Calculations on Fe5Ni3Ir3Ga in C2 with HSE06 (remark: doubtful: it includes the strain energy of another functional's geometry) yield an energy of mixing from Fe5Ni6Ga and Fe5Ir6Ga in the C2/m structure of -26.29 meV/atom.